DFT results

At the r²SCAN+rVV10 level, an unsupported (101) nanosheet comprising 8 cationic layers of orthorhombic Pca21-ZrO2 (polar axis c, with 1 × (O replaced by N on the positive face and O replaced by F on the negative face) per 37 Å² cell) (remark: not checked against measurements; the bare film is only metastable) shows an energy change from the bare film (per pair of charges put on the faces, taking up HF and NH3 and giving off H2O, negative if favorable) of -0.338 eV and a change in ionisation energy from the bare film (from the bulk band edge, mean of both faces) of 0.16 eV. At the one-shot HSE06 on r²SCAN+rVV10 orbitals and geometries level, a free-standing (010) film of 6 cation layers cut from polar orthorhombic (Pca21) Hf0.5Zr0.5O2 (polar axis c, Hf and Zr in alternate planes, with 1 × (3 O replaced by 2 N) on each face per 27 Å² cell) (remark: not checked against measurements; the bare film is only metastable) shows an energy change from the bare film (per 3 O replaced by 2 N, taking up NH3 and giving off H2O, negative if favorable) of 4.535 eV and a change in ionisation energy from the bare film (from the bulk band edge, mean of both faces) of -1.00 eV.